First-principles data

At the DFT-r2SCAN level, Al3Cu (P6_3/mmc) shows a ρ_calc of 3.896 g/cm3, a mean nearest-neighbour distance of 2.493 Å, a lattice parameter a of 4.301 Å, a cell length c of 7.690 Å and a Cu-site bond length averaged over the 11 nearest neighbours of 2.672 Å.